Simulation summary

the reaction Ru(CH3C(O)CHC(CH2)O)(acac)* → Ru(acac)* + CH3C(O)CHC(CH2)O* on Ru(10-15), acac: acetylacetonate by harmonic transition-state theory on RPBE//rev-vdW-DF2 → 200 °C forward rate constant, log10(k/s⁻¹) 1.2, 300 °C forward rate constant, log10(k/s⁻¹) 3.4, 400 °C forward rate constant, log10(k/s⁻¹) 4.9, log10 kb (s⁻¹ per site, unit coverages) at 300 °C 2.9
Si(100)-(2×1):H with one H per dimer atom, etch step (*O)2(*SiH)SiF + HF(g) → (*O)(*SiH)SiF2 + *OH (HF breaking the Si-O back bond; O inserted in two of its back bonds), 1.18 nm² cell by r2SCAN+rVV10 (remark: this method missed its lab check on barriers) → reaction barrier measured from the adsorbed initial state 0.88 eV, ETS (relative to separated reactants) 0.47 eV, reverse activation barrier 1.09 eV
Cu (space group Fm-3m), cleavage through a sheet of Au on Cu sites in the (111) plane, 4.52 Au per nm² or 1 per 4 primitive cells of the plane, neutral cell, cut between atomic planes 2.06 Å apart by r2SCAN (remark: not checked against measurements) → energy per unit cross-sectional area to cleave into two relaxed surfaces 2.70 J/m2
near-interface Si dangling bond with one O and two Si back-bonds at SiO2-covered Si0.75Ge0.25(001) strained to Si, 0.7 Å into the Si0.75Ge0.25 from interface 2, total charge 0, reaction: Si-H + H′2 → Si-H′ + HH′ by r2SCAN+rVV10 (remark: one path at one site in one model; the same calculation in HSE06 missed its lab check) → IS energy vs. isolated neutral passivated site + H2(g) 0.63 eV, saddle-point energy measured from the neutral passivated site and a gas-phase H2 molecule at infinite separation 2.10 eV
cassiterite (tin dioxide), gallium atom occupying a tin lattice site, charge 0, spin 1/2, about C2v symmetry, nucleus: Sn with 6 O at 2.05 to 2.08 Å, 4.19 Å from the atom with the most spin, mean of 4 alike by DD-PBE0 on HSE06 geometries (remark: the isotropic part lacks core polarization) → isotropic component of the tin-119 hyperfine tensor 8.46 MHz, ¹¹⁹Sn dipolar hyperfine coupling T (A∥ = a_iso + 2T) -0.39 MHz
surface reaction Ti(NH3)F4(ads) → Ti(NH2)(HF)F3(ads) on TiN(100) with N/Ti termination by r2SCAN+rVV10//rev-vdW-DF2 (remark: the same calculation in rev-vdW-DF2 missed its lab check) → forward barrier Ea,fwd, referenced to the adsorbed reactant 1.56 eV
Al2Lu (space group Fd-3m, no. 227), 0.2 at.% excess Al by RPBE + transition-state theory with r2SCAN vibrations (remark: the same calculation in r2SCAN missed its lab check on diffusion in compounds; a lower path may exist) → activation energy for net-transport (not tracer) diffusion of Al at 300 °C 2.47 eV, log₁₀ of the Al diffusivity for net mass transport (not the tracer diffusivity) in cm²/s at 100 °C -32.9, log₁₀ of the Al diffusivity for net mass transport (not the tracer diffusivity) in cm²/s at 300 °C -22.9, log₁₀ of the Al diffusivity for net mass transport (not the tracer diffusivity) in cm²/s at 400 °C -19.5
non-crystalline SiO2 with 4.1 surface OH groups per square nanometer, reaction Ru(tmm)(CO)3 → Ru(tmm)(CO)2* + CO (Ru(tmm)(CO)3 = tricarbonyl(trimethylenemethane)ruthenium) at a full inhibitor layer of (dimethylamino)trimethylsilane (bound by SiMe3(NMe2) + H* → SiC3H9* + C2H7N; 2.8 per nm²), less one molecule per cell,, 1.45 nm² cell, gas at 10 Pa by transition-state theory on ωB97M-V//r2SCAN+rVV10 (remark: not checked against measurements; one patch of a glass that a learned potential made; the slab has a lower form; with estimated vibrations) → log10(r_net / s⁻¹) per site at 150 °C, competing reactions neglected -14.6, log10(r_net / s⁻¹) per site at 250 °C, competing reactions neglected -12.2, log10(r_net / s⁻¹) per site at 350 °C, competing reactions neglected -10.5
scission of SiCl2F2* into SiClF2* and Cl* on Si-terminated MnP-type RhSi(011) (cell axes ordered b < a < c) by RPBE//rev-vdW-DF2 (remark: not checked against measurements) → ΔE_rxn (species adsorbed separately) -1.04 eV
gaseous BiS, name: bismuth monosulfide by PBE0-D3(BJ)//ωB97X-D3(BJ) (remark: not checked against measurements) → vertical ionisation energy (VIE) 7.85 eV, IP_ad 7.87 eV, vertical first electron affinity 1.47 eV, adiabatic electron affinity (EA_a) 1.64 eV, vertical detachment energy (VDE) of the anion 1.64 eV
elementary step SiH2CH3* + * → SiHCH3* + H* on W(110) by rev-vdW-DF2 → breaking Si-H bond distance at the TS 2.23 angstrom, magnitude of the imaginary vibrational wavenumber at the saddle point, slab kept rigid 413 cm⁻¹, q_Bader(ads) at the TS -0.54 e
amorphous SiCN:H with a hydrogen content of 21 at.% (simulation cell Si46N32C26H28), one NO molecule, at one cell's bottleneck, in a ring of 11 Si, 7 C and 4 N atoms, centred 1.89 Å from the nearest atom of the undisturbed glass, closest contact O to H 2.05 Å, at the transition state by r2SCAN+rVV10 (remark: the glass is a bond-switching model; the search can miss sites where the gas takes an electron or reacts; for the intact gas, which may also react with the glass) → total Bader charge of the molecule -0.12 e, proportion of the isolated molecule's spin that remains localised on it 0.95, bond length of the molecule 1.173 angstrom, displacement of the most displaced atom of the amorphous host 0.55 angstrom, E_strain (glass) 0.24 eV